| Compound | Symmetry | Method | Bulk modulus [GPa] |
|---|---|---|---|
| tetragonal CuNi₂Ru₂ | I4/mmm, no. 139 | PET-OMat-S (machine-learned potential) | 214 |
| monoclinic Al₃BP₄ | Cm, no. 8 | DFT (PBEsol) | 97 |